Formula, Space group, System, Functional, Remark, Result
In₂GaAlAs₄, Pmm2, +3.6% shear strain between [100] and [001], DFT (LDA), -, E(ε) − E(0) 4.466 meV/atom; shearing stress (τ) 1.607 GPa
In₃Al₄P₃As₄, R3m, -0.8% biaxial strain in the (0001) plane, PET-OMAD-S+D3(BJ) (machine-learned potential), -, "E(ε) − E(0) 1.346 meV/atom; average in-plane normal stress (+ tensile, − compressive) -1.169 GPa"
InGa₂Sb₃, Imm2, -2% biaxial strain in the (001) plane, PET-MAD-S 1.6 (machine-learned potential), -, "E(ε) − E(0) 5.403 meV/atom; average in-plane normal stress (+ tensile, − compressive) -1.433 GPa"
TiTaSi₄, F222, -0.8% uniaxial strain along [100], MACE-MPA-0 (machine-learned potential), -, E(ε) − E(0) 0.880 meV/atom; applied uniaxial stress (σ > 0 for tension) -2.458 GPa
ZnSnPAs, Pmm2, +1% uniaxial strain along [010], rev-vdW-DF2, -, E(ε) − E(0) 0.754 meV/atom; applied uniaxial stress (σ > 0 for tension) 0.890 GPa
GaAl2PAs2, P3m1, +1% uniaxial strain along [0001], DFT-PBE, -, E(ε) − E(0) 0.898 meV/atom; applied uniaxial stress (σ > 0 for tension) 1.281 GPa
PbSnSSe, Pmm2, -1.5% biaxial strain in the (001) plane, optB86b-vdW, -, "E(ε) − E(0) 3.899 meV/atom; average in-plane normal stress (+ tensile, − compressive) -1.500 GPa"
Mo2S3Se, P3m1, +0.5% uniaxial strain along [1-100], GFN1-xTB (tight binding), doubtful: it relaxed to a cell whose proportions differ from the given one's by over 8%, E(ε) − E(0) 0.186 meV/atom; applied uniaxial stress (σ > 0 for tension) 0.643 GPa
CsRbSiBrI₅, Imm2, +2.4% biaxial strain in the (001) plane, DFT-PBEsol, -, "E(ε) − E(0) 1.700 meV/atom; average in-plane normal stress (+ tensile, − compressive) 0.287 GPa"
Li2SnF6, P-31m, +1% uniaxial strain along [11-20], PW91, -, E(ε) − E(0) 0.301 meV/atom; applied uniaxial stress (σ > 0 for tension) 0.761 GPa
ordered GaTe₀.₅Se₀.₅, -, "isolated sheet, +2% uniaxial strain in its plane, at right angles to a shortest lattice vector", DFT (LDA), -, E(ε) − E(0) 2.654 meV/atom; uniaxial membrane stress (negative in compression) 1.273 N/m
Li₂FeO₃, Cmc2₁, -1% biaxial strain in the (100) plane, PET-OMat-S (machine-learned potential), -, "E(ε) − E(0) 0.863 meV/atom; average in-plane normal stress (+ tensile, − compressive) -1.225 GPa"